DFT results

When Sr2CaAsBr3 [No. 123] is calculated with r²SCAN, the electron effective mass is 0.42 electron masses.